Formula & Symmetry & Case & Method & Remark & Surface energy [J/m2] \\
\hline
(11-20)-oriented tungsten diboride surface & R-3m, rhombohedral & 9.0 Å film & DFT (PBEsol) & - & 3.30 \\
AgCuTl2Cl6 & I4/mmm & (100) surface, 6.9 Å film & DFT-LDA & doubtful: it includes the strain energy of another functional's geometry & 0.30 \\
(1 1 0)-oriented PtSrO3 surface & Cmcm, orthorhombic & 6.1 Å film & r2SCAN meta-GGA & - & 1.46 \\
(1 0 0)-oriented Zn4HgTe5 surface & Imm2, orthorhombic & 4.3 Å film & HSE06 hybrid DFT & - & 0.18 \\
(1 1 0)-oriented Heusler CuNi2Sb surface & - & 4.2 Å film & MS-B86bl & doubtful: it includes the strain energy of another functional's geometry & 1.13 \\
TaPd5Zn4 & P4/mmm & (110) surface, 8.0 Å film & HSEsol & doubtful: it includes the strain energy of another functional's geometry & 1.86 \\
(0 1 0)-oriented strontium yttrium tantalate surface & P21/c, monoclinic & 11.7 Å film & DFT-LDA & doubtful: it includes the strain energy of another functional's geometry & 1.49 \\
(1 1 0)-oriented RuTa5 surface & P4/mmm, tetragonal & 4.5 Å film & rev-vdW-DF2 & doubtful: it includes the strain energy of another functional's geometry & 2.86 \\
(11-20)-oriented Cu2Co5 surface & R-3m, rhombohedral & 4.9 Å film & MEAM (force field) & - & 1.90 \\
(1 0 0)-oriented GaB2P3 surface & Imm2, orthorhombic & 5.1 Å film & DFT (PBEsol) & - & 1.37 \\
(0 1 0)-oriented Ni3PdPtFe5 surface & Amm2, orthorhombic & 7.2 Å film & r2SCAN meta-GGA & doubtful: it includes the strain energy of another functional's geometry & 2.33 \\
In4GaTe4Se & Imm2 & (100) surface, 8.5 Å film & PET-OMAD-S (machine-learned potential) & - & 0.34 \\
(1 0 0)-oriented AlCr surface & P4/nmm, tetragonal & 11.9 Å film & HSEsol & doubtful: it includes the strain energy of another functional's geometry & 2.88 \\
Sc3O & R-3c & (10-10) surface, 4.8 Å film & SG4 & doubtful: it includes the strain energy of another functional's geometry & 1.38 \\
Na5GaGe2 & P21/m & (001) surface, 8.1 Å film & HISS & doubtful: it includes the strain energy of another functional's geometry & 0.28 \\
(11-20)-oriented Hf2Mg3 surface & R-3m, rhombohedral & 11.1 Å film & HSE06 hybrid DFT & doubtful: it includes the strain energy of another functional's geometry & 1.32 \\
(0 1 0)-oriented NiPd5GeSi2 surface & Amm2, orthorhombic & 16.9 Å film & r2SCAN meta-GGA & - & 1.52 \\
(10-11)-oriented WV6O12 surface & R-3, rhombohedral & 11.2 Å film & DFT (PBEsol) & - & 1.15 \\
(1 1 0)-oriented Zn4Pt5Sc surface & P4/mmm, tetragonal & 8.2 Å film & DFT (PBEsol) & - & 1.74 \\
(1 0 0)-oriented ZnNiCoTi surface & I-4m2, tetragonal & 3.8 Å film & r2SCAN+rVV10 & - & 2.50 \\
HfPtPd2 & I4/mmm & (100) surface, 9.9 Å film & HSE06 hybrid DFT & doubtful: it includes the strain energy of another functional's geometry & 1.97 \\
(1 1 0)-oriented silver aluminum oxide surface & I-42d, tetragonal & 5.2 Å film & DFT-LDA & doubtful: it includes the strain energy of another functional's geometry & 1.55 \\
(1 0 0)-oriented Ag2Pt5Mg surface & I4/mmm, tetragonal & 9.8 Å film & vdW-DF3-opt1 & doubtful: it includes the strain energy of another functional's geometry & 1.91 \\
LaZn4 & Cmcm & (110) surface, 21.3 Å film & DFT (PBEsol) & - & 1.09 \\
(0 1 0)-oriented AlGaSSe2 surface & Cc, monoclinic & 11.5 Å film & HSE06 hybrid DFT & - & 0.33 \\
(0 0 1)-oriented Ga2Y4N surface & I4/mmm, tetragonal & 22.3 Å film & r2SCAN+D3(BJ)+SOC & doubtful: it includes the strain energy of another functional's geometry & 0.92 \\
(1 0 0)-oriented SnNi2Hf2 surface & P42/mnm, tetragonal & 10.5 Å film & HISS & doubtful: it includes the strain energy of another functional's geometry & 2.17 \\
(1 0 0)-oriented PdHf2Si2 surface & C2/m, monoclinic & 13.4 Å film & PET-OMat-S (machine-learned potential) & - & 1.87 \\
Hf2N2O & C2/m & (100) surface, 4.4 Å film & MACE-MPA-0 (machine-learned potential) & - & 1.82 \\
HfRu2Ge & Fm-3m & (110) surface, 4.4 Å film & r2SCAN+SOC & doubtful: it includes the strain energy of another functional's geometry & 2.06 \\
(10-10)-oriented Al2Ti surface & P63/mmc, hexagonal & 13.2 Å film & HSEsol & doubtful: it includes the strain energy of another functional's geometry & 1.77 \\
(0 1 0)-oriented Sc2Ge2Se5 surface & Cm, monoclinic & 10.9 Å film & r2SCAN+SOC & doubtful: it includes the strain energy of another functional's geometry & 0.22 \\